Simulation summary

crystal  system  method  remark  result
gas-phase reaction Mn(acac)2 + H2O → Mn(OH)(acac) + Hacac  acac: acetylacetonato  ωB97M-V//PBE0-D3(BJ)  not checked against measurements  reaction enthalpy at 298 K 109.0 kJ mol⁻¹; Gibbs free energy change of the reaction at 298 K and 1 bar 92 kJ mol⁻¹; Gibbs free energy change of the reaction at 500 K and 1 bar 79 kJ mol⁻¹; Gibbs free energy change of the reaction at 700 K and 1 bar 66 kJ mol⁻¹
underdense amorphous InGaZnO4 of density 5.53 g/cm³  In atom (with a share of the trapped electrons; neighbours O at 2.10, 2.17, 2.23 and 2.36 Å; nearest metal In at 2.80 Å; 4.63 Å from the defect) at interstitial H (charge -1; as a hydroxyl; nearest metals Ga at 2.4 Å, In at 2.6 Å, In at 2.8 Å, Ga at 2.8 Å and In at 2.8 Å)  LAK ΔSCF on r2SCAN geometries  not checked against measurements; a learned potential made the glass; the structure isn't a minimum in HSE06; metals trap two of the electrons, and in HSE06 such forms are almost never as stable as charge +1; includes a lasting rearrangement of the glass; without the cell's charged background, about 0.2 eV higher per unit of positive charge  core-electron binding energy shift ΔCEBE of In 3d from the In mean in the defect-free film -0.26 eV
amorphous phase of In-Ga-Zn-O with 4:1:1 cation stoichiometry  O atom (bonded to 4 In; 2.56 Å from the defect) at interstitial H (charge -1; as H on metal; nearest metals In at 1.8 Å, In at 1.9 Å, Zn at 3.1 Å, In at 3.3 Å and Ga at 3.3 Å)  LAK on r2SCAN geometries  such values missed their lab check; a learned potential made the glass; usually not the lowest form at this charge  ¹⁷O QCC (C_Q) -2.32 MHz
the gas-phase dissociative ionization e⁻ + GeH3(NEt2) → GeH3 + NEt2⁺ (rearranged) + 2 e⁻  -  r2SCAN-D4//ωB97X-D3(BJ)  not checked against measurements  thermochemical reaction threshold ΔE(0 K) 7.91 eV